DFT results

At the HISS level, interstitial O near the interface of amorphous HfO2 on amorphous In2O3 (3.1 Å into the amorphous HfO2 from interface 1, bonded to 3 Hf at charge 0, bonded to 3 Hf at charge -2) (remark: one site in one model; shallow levels aren't counted; includes a wider rearrangement of the stack; the defect moves or rebonds away from this site; its depth differs with its charge) shows a stable charge with the Fermi level at the VBM of amorphous In2O3 of 0.00 e and a stable charge with the Fermi level at the CBM of amorphous In2O3 of -2 e.